Calculated properties

At the GGA-PBEsol level, Rb₂KAu₃Bi₂ [R3̄m] (pressure: 3 GPa) shows a volume of 28.7 Å³/atom.
At the r²SCAN level, Lu2AgC [R-3m] shows a volume of 19.2 Å³/atom.
At the r2SCAN+rVV10 level, Sc₆Cr₂InS₃ [C2/m] (remark: not the ground state) shows a volume of 20.0 Å³/atom.
According to HSE, SrAuP [Cmcm] has a volume of 23.1 Å³/atom.
At the GGA-PBEsol level, Li₁₀N₃Br [P6̄m2] (+1% biaxial strain parallel to (0001)) shows a volume of 13.0 Å³/atom.
At the r²SCAN level, YCo₂GeAs [Fmm2] shows a volume of 15.7 Å³/atom.
At the HISS level, Fr₂CsRbPt₂H₄ [Amm2] shows a volume of 26.6 Å³/atom.
According to r²SCAN, La₂PbSnO₆ [R3̄] has a volume of 16.0 Å³/atom.